Calculated properties

MoO2(CH3)I* dissociation into MoO2I* and CH3* on Mo(110) by harmonic transition-state theory on rev-vdW-DF2 (remark: this method missed its lab check on barriers; the barrier may be too low, as DFT didn't follow the whole path) => log10 of the forward rate constant in s⁻¹ (200 °C) 10.1, log10 of the forward rate constant in s⁻¹ (300 °C) 10.6, log10 of the forward rate constant in s⁻¹ (400 °C) 11.0
reaction Ru(PhEt)(chd)* + O* → Ru(PhEt)* + cyclo[CH(O)CH2CH2CHCHCH]* on Ru(0001), PhEt: ethylbenzene, chd: 1,3-cyclohexadiene by harmonic transition-state theory on rev-vdW-DF2 (remark: this method missed its lab check on barriers; the path may rise further; only an estimate, as no saddle converged) => log10 of the forward rate constant in s⁻¹ (200 °C, per site at unit coverages) 1.4, log10 of the forward rate constant in s⁻¹ (300 °C, per site at unit coverages) 3.4, log10 of the forward rate constant in s⁻¹ (400 °C, per site at unit coverages) 4.7, log10 of the backward rate constant in s⁻¹ (300 °C, per site at unit coverages) -8.1